With LAK ΔSCF on r2SCAN geometries, we obtain for an O atom (of a hydroxyl; neighbours Zn at 2.04 Å (which has 4 O), Zn at 2.08 Å (4 O), Ga at 2.17 Å (3 O); H at 0.979 Å; 0.98 Å from the defect) at interstitial H (charge -1; as a hydroxyl; nearest metals Zn at 2.4 Å, Zn at 2.5 Å, Ga at 2.5 Å, Zn at 2.9 Å and Zn at 3.1 Å) in amorphous InGaZnO4 (cooled at 270 K/ps) (remark: a learned potential made the glass; metals trap two of the electrons, and in HSE06 such forms are almost never as stable as charge +1; without the cell's charged background, about 0.2 eV higher per unit of positive charge) a core-electron binding energy shift ΔCEBE of O 1s from the O mean in the defect-free film of 1.68 eV.
With r2SCAN+rVV10, we obtain for the reaction O-H* + Si(nPr)(OMe)3 → O-Si(nPr)(OMe)2* + MeOH (Si(nPr)(OMe)3 = trimethoxy(propyl)silane) on methylated a-SiO2 (SiOCH model) with 2.8 Si-CH3 and 1.4 OH per nm² (1.45 nm² cell) (remark: not checked against measurements; one patch of a glass that a learned potential made; the slab may have a lower form) an adsorbed-product state energy with respect to the isolated reactants of -1.01 eV, a ΔEr for non-interacting reactants going to non-interacting products of -0.67 eV and a by-product desorption energy of 0.34 eV.
Calculations on a C atom (bonded to H and 2 O) of intact adsorbed HCOOH on amorphous HfO2 bearing 6.7 OH groups per square nanometer (coverage 0.84 per nm²) with r2SCAN on r2SCAN+rVV10 geometries (remark: one small patch, and a learned potential made the glass; at best metastable, as a reacted form is lower) yield a Q_Bader of C (ground state) of 1.70 e.
Calculations on tricarbonyl(trimethylenemethane)ruthenium adsorbed on a full inhibitor layer of iodoethane (bound by EtI → C2H4* + I* + ½ H2; 2.5 per nm²) on bare Ru(0001) (1.57 nm² cell) with transition-state theory on rev-vdW-DF2//r2SCAN+rVV10 (remark: not checked against measurements; with estimated vibrations) yield a log10[k_des,mol (s⁻¹)] at 150 °C of 12.4.
Calculations on polar orthorhombic ZrO2 whose cation sites are 6.25% Al and 6.25% Y, with 3.12% of the O sites vacant to compensate (stress-free, one quasi-random Zr28Al2Y2O62 cell) with HSE06 hybrid DFT (remark: not checked against measurements; a more distorted form of the stress-free polar phase is lower) yield a bulk modulus K (VRH) of 179 GPa and a G_VRH of 82 GPa.
With HSE06 (partly with r2SCAN force constants) + T-matrix, we obtain for Zn on Si's site in diamond cubic Si [Fd-3m] (neutral, 2 unpaired electrons) (remark: not checked against measurements; leaves out scattering by the defect's spin or reorientation; rough, as its electronic state depends on the k-points) a ν_res for phonon scattering of 2.7 THz.
Calculations on an isolated Mo adatom on 1 ML pseudomorphic W/Mo(110) with r2SCAN+rVV10 (remark: the added element's arrangement is assumed) yield a shortest interatomic distance to W at the equilibrium adsorption site (lowest in energy) of 2.45 Å, an adsorption height at the most stable site, measured from the clean surface's topmost atom of 1.84 Å, a Bader charge in the most favourable adsorption site of -0.08 e and a magnitude of the Hirshfeld atomic spin population N↑ − N↓ of the adatom at the minimum-energy site of 0.00 μ_B.
Calculations on the triangular-microfaceted close-packed step (B step) between N-terminated (111) terraces of cubic N1 Ti1 [Fm-3m, #225] (unreconstructed, one layer high, from the vicinal (332) surface with terraces 13.8 Å wide, second lowest-energy edge termination in PBEsol at midway chemical potentials, whose least coordinated atom is N with 2 neighbours, with 0.33 more N atoms per period than the crystal and its terraces would have) with GGA-PBEsol (remark: may include a rearrangement that the flat terrace's cell can't make) yield a step relaxation energy per period (unrelaxed minus relaxed) of 206 meV.